Computed values

compound; symmetry; method; result
BaSiCl4F2; I4/mmm; PET-MAD-S 1.6+D3(BJ) (machine-learned potential); highest zone-center phonon frequency of the computed cell 792.5 1/cm
Cs3LaSc2S6; Cm; r2SCAN; "highest zone-center phonon frequency of the computed cell 289.0 1/cm; mixing energy relative to CsScS2 and CsLaS2 in the R3m structure 20.66 meV/atom"
AlSn2GeC3N; Pm; PET-OMat-S (machine-learned potential); "highest zone-center phonon frequency of the computed cell 695.0 1/cm; mixing energy relative to AlSn3C3N and AlGe3C3N in the Pm structure 2.338 meV/atom"
Mg3CdHg2Se2Te4; P1; HSE06; "highest zone-center phonon frequency of the computed cell 276.4 1/cm; mixing energy relative to Cd2HgSeTe2 and Mg2HgSeTe2 in the Cm structure -2.789 meV/atom"
TaW2C2; C2/m; PET-OMat-S (machine-learned potential); highest zone-center phonon frequency of the computed cell 685.5 1/cm
ZnAl2SeS3; Cm; r2SCAN; "highest zone-center phonon frequency of the computed cell 465.0 1/cm; mixing energy relative to ZnAl2Se4 and ZnAl2S4 in the P-42m structure 5.048 meV/atom"
Bi4S4Br2ICl; Fmm2; rev-vdW-DF2; highest zone-center phonon frequency of the computed cell 263.9 1/cm
NbN; Fm-3m; PET-MAD-S 1.6 (machine-learned potential); highest zone-center phonon frequency of the computed cell 403.7 1/cm
BiSbSe2Te; Cm; LDA; highest zone-center phonon frequency of the computed cell 178.7 1/cm
ZrTiNi2Ge2; R3m; HSE06; highest zone-center phonon frequency of the computed cell 296.2 1/cm
CuAuAg4; C2/m; MACE-MPA-0 (machine-learned potential); highest zone-center phonon frequency of the computed cell 163.4 1/cm
AgAuCdSiS4; I-4; PBEsol; highest zone-center phonon frequency of the computed cell 485.7 1/cm